DFT results

Formula; System; Method; Remark; Average length of the stretching bonds [Å]; Longitudinal interatomic force constant (Cartesian IFC) of the bond [eV/Å²]; Contribution of the assigned motion to the band [%]
Q³ α-cristobalite SiO2(101) surface (4.9 SiOH nm⁻²); "band of the Si-O stretch of OH bonded to Si (mixed with the bend of OH bonded to Si; motion of the slab's own bonds; 6 modes per cell) at the reacting site after the step Hf-O-H* + TiCl4 → Hf-O-TiCl3* + HCl (earlier: HfCl4 binds at O-H and loses Cl as HCl, then H2O replaces the grafted group's Cl with OH, releasing HCl (three times)), simulation cell of 1.6 nm²"; r²SCAN+rVV10; the product may have lower forms; 1.617; 28.4; 60